Computed values

transition-state theory on optB88-vdW//r2SCAN+rVV10 gives the reaction MoO2(acac)2 → C10H13MoO6* + H* (by C-H scission, on the surface's metal atoms; MoO2(acac)2 = bis(acetylacetonato)dioxomolybdenum) at a full inhibitor layer of butanethiol (bound by BuSH → C4H9S* + ½ H2; 5.6 per nm²) on bare TiN(100) slab (supercell area 1.78 nm², p_gas = 10 Pa) (remark: not checked against measurements; from a constrained structure, not a true saddle; its electronic state is in doubt; the reference layer relaxed to a lower form; with estimated vibrations) a Arrhenius activation energy of the reaction from the adsorbed state (250 °C) of 4.06 eV and a log10 of the rate constant of the reaction from the adsorbed state in s⁻¹ (250 °C) of -30.1. transition-state theory on rev-vdW-DF2//r2SCAN+rVV10 gives the reaction [C4H9S]* + HfCl4 → Cl* + [C4H9S]HfCl3 at a full inhibitor layer of butanethiol (bound by BuSH + OH* → C4H9S* + H2O; 3.8 per nm²) on non-crystalline RuO2 skin on Ru(0001) carrying 3.8 OH groups per nm² (native oxide of ruthenium, modelled) (supercell area 1.57 nm², p_gas = 10 Pa) (remark: not checked against measurements; from a constrained structure, not a true saddle; its electronic state is in doubt; one patch of a glass that a learned potential made; with estimated vibrations) a Arrhenius activation energy of the reaction from the adsorbed state (250 °C) of 1.28 eV, a log10 of the rate constant of the reaction from the adsorbed state in s⁻¹ (250 °C) of 0.8 and a log10 of the reaction probability per collision (250 °C) of -10.5. transition-state theory on HSE06-D3(BJ)//r2SCAN+rVV10 gives the reaction C2H5O* + H2O → EtOH + OH* at a full inhibitor layer of ethanol (bound by EtOH + OH* → C2H5O* + H2O; 5.6 per nm²) on Cu native-oxide surrogate, Cu2O(100) with 5.6 bridging OH per square nanometer (supercell area 1.43 nm², p_gas = 10 Pa) (remark: r2SCAN+rVV10 missed its lab check on layers' densities and losses) a Arrhenius activation energy of the reaction from the adsorbed state (250 °C) of 0.76 eV, a log10 of the rate constant of the reaction from the adsorbed state in s⁻¹ (250 °C) of 4.6, a log10 of the reverse rate constant in s⁻¹ (250 °C) of 9.5 and a log10 of the reaction probability per collision (250 °C) of -10.8. transition-state theory on optB88-vdW//r2SCAN+rVV10 predicts that the reaction C8H11O2Si* + H2O → C8H12O3Si + H* at a full inhibitor layer of trimethoxy(phenyl)silane (bound by SiPh(OMe)3 + H* → SiC8H11O2* + CH4O; 2.1 per nm²) on amorphous SiO2 with 4.1 OH per nm² (1.45 nm² cell, gas at 10 Pa) (remark: r2SCAN+rVV10 missed its lab check on layers' densities and losses; a higher saddle may lie on the way; one patch of a glass that a learned potential made; the slab has a lower form) has a Arrhenius activation energy of the reaction from the adsorbed state (250 °C) of 1.59 eV, a log10 of the rate constant of the reaction from the adsorbed state in s⁻¹ (250 °C) of -3.3, a log10 of the reverse rate constant in s⁻¹ (250 °C) of 2.5 and a log10 of the reaction probability per collision (250 °C) of -13.6. transition-state theory on rev-vdW-DF2//r2SCAN+rVV10 predicts that the reaction SiH3(NSi2H6) → SiH2(NSi2H6)* + H* at a full inhibitor layer of butanethiol (bound by BuSH → C4H9S* + ½ H2; 6.1 per nm²), less one molecule per cell, on bare copper(111) (supercell area 1.48 nm², p_gas = 10 Pa) (remark: not checked against measurements; from a constrained structure, not a true saddle; the top may be a constrained point on the way into the layer; with estimated vibrations) has a Arrhenius activation energy of the reaction from the adsorbed state (250 °C) of 0.65 eV, a log10 of the rate constant of the reaction from the adsorbed state in s⁻¹ (250 °C) of 3.7, a log10 of the reverse rate constant in s⁻¹ (250 °C) of 12.3 and a log10 of the reaction probability per collision (250 °C) of -9.6. transition-state theory on r2SCAN+rVV10 predicts that the reaction CoCp2 → C10H9Co* + H* (by C-H scission; CoCp2 = bis(cyclopentadienyl)cobalt) at a full inhibitor layer of aniline (bound by aniline → C6H6N* + ½ H2; 1.9 per nm²) on bare ruthenium(0001) (supercell area 1.57 nm², p_gas = 10 Pa) (remark: not checked against measurements; with estimated vibrations) has a Arrhenius activation energy of the reaction from the adsorbed state (250 °C) of 0.06 eV, a log10 of the prefactor of the reaction from the adsorbed state in s⁻¹ (250 °C) of 11.7, a log10 of the rate constant of the reaction from the adsorbed state in s⁻¹ (250 °C) of 11.2, a log10 of the reverse rate constant in s⁻¹ (250 °C) of 5.4 and a log10 of the reaction probability per collision (250 °C) of 0.0. transition-state theory on optB88-vdW//r2SCAN+rVV10 predicts that the reaction Hf(MeCp)2Me2 → C14H19Hf* + H* (by C-H scission; Hf(MeCp)2Me2 = dimethylbis(methylcyclopentadienyl)hafnium) at a full inhibitor layer of bis(dimethylamino)dimethylsilane (bound by SiMe2(NMe2)2 → SiC4H12N* + C2H6N*; 1.3 per nm²), less one molecule per cell, on bare tungsten(110) (supercell area 1.48 nm², p_gas = 10 Pa) (remark: not checked against measurements; a higher saddle may lie on the way; with estimated vibrations) has a Arrhenius activation energy of the reaction from the adsorbed state (250 °C) of 0.26 eV, a log10 of the rate constant of the reaction from the adsorbed state in s⁻¹ (250 °C) of 10.6, a log10 of the reverse rate constant in s⁻¹ (250 °C) of 4.0 and a log10 of the reaction probability per collision (250 °C) of 0.0. transition-state theory on r2SCAN+rVV10 gives the reaction [C2H5O]* + Hf(NMe2)4 → NMe2* + [C2H5O]Hf(NMe2)3 (Hf(NMe2)4 = tetrakis(dimethylamido)hafnium) at a full inhibitor layer of ethanol (bound by EtOH + OH* → C2H5O* + H2O; 5.7 per nm²), less one molecule per cell, on model of the native oxide film on cobalt, wurtzite CoO(0001) with bridging OH at a surface density of 5.7 nm⁻² (supercell area 1.40 nm², p_gas = 10 Pa) (remark: not checked against measurements; from a constrained structure, not a true saddle; with estimated vibrations) a Arrhenius activation energy of the reaction from the adsorbed state (250 °C) of 0.79 eV, a log10 of the prefactor of the reaction from the adsorbed state in s⁻¹ (250 °C) of 9.9, a log10 of the rate constant of the reaction from the adsorbed state in s⁻¹ (250 °C) of 2.3 and a log10 of the reaction probability per collision (250 °C) of -11.5. transition-state theory on rev-vdW-DF2//r2SCAN+rVV10 predicts that the reaction C4H10O3P* + H2O → BuPO3H2 + OH* at a full inhibitor layer of butylphosphonic acid (bound by BuPO3H2 → PC4H10O3* + ½ H2; 4.8 per nm²) on bare platinum(111) (supercell area 1.67 nm², p_gas = 10 Pa) (remark: r2SCAN+rVV10 missed its lab check on layers' densities and losses; a higher saddle may lie on the way) has a Arrhenius activation energy of the reaction from the adsorbed state (250 °C) of 1.41 eV, a log10 of the rate constant of the reaction from the adsorbed state in s⁻¹ (250 °C) of -1.3, a log10 of the reverse rate constant in s⁻¹ (250 °C) of 8.0 and a log10 of the reaction probability per collision (250 °C) of -16.9. transition-state theory on rev-vdW-DF2//r2SCAN+rVV10 gives the reaction Mo(CO)6 → Mo(CO)5* + CO on Si(110), with one H on each top Si atom (1.25 nm² cell, gas at 10 Pa) (remark: this method missed its lab check on sticking probabilities) a Arrhenius activation energy of the reaction from the adsorbed state (250 °C) of 1.49 eV, a log10 of the rate constant of the reaction from the adsorbed state in s⁻¹ (250 °C) of -1.2, a log10 of the reverse rate constant in s⁻¹ (250 °C) of 5.2 and a log10 of the reaction probability per collision (250 °C) of -15.8. transition-state theory on HSE06-D3(BJ)//r2SCAN+rVV10 gives the reaction O-H* + Hf(NEtMe)4 → O-Hf(NEtMe)3* + HNEtMe (Hf(NEtMe)4 = tetrakis(ethylmethylamido)hafnium) on (-111) facet of monoclinic HfO2 bearing 2.3 terminal and 2.3 bridging hydroxyl (OH) groups per square nanometer (supercell area 1.31 nm², p_gas = 10 Pa) (remark: r2SCAN+rVV10 missed its lab check on sticking probabilities) a Arrhenius activation energy of the reaction from the adsorbed state (250 °C) of 0.15 eV, a log10 of the rate constant of the reaction from the adsorbed state in s⁻¹ (250 °C) of 10.8, a log10 of the reverse rate constant in s⁻¹ (250 °C) of 4.2 and a log10 of the reaction probability per collision (250 °C) of 0.0. transition-state theory on ωB97M-V//r2SCAN+rVV10 gives the reaction MoO2(acac)* + H2 → MoHO2* + Hacac on amorphous MoO3 with 4.1 OH per nm² (a model of molybdenum's native oxide), carrying the product of O-H* + MoO2(acac)2 → O-MoO2(acac)* + Hacac (supercell area 1.46 nm², p_gas = 10 Pa) (remark: not checked against measurements; from a constrained structure, not a true saddle; one patch of a glass that a learned potential made; the precursor's own reaction is doubtful; with estimated vibrations) a Arrhenius activation energy of the reaction from the adsorbed state (250 °C) of 1.69 eV, a log10 of the rate constant of the reaction from the adsorbed state in s⁻¹ (250 °C) of -5.1 and a log10 of the reaction probability per collision (250 °C) of -17.4.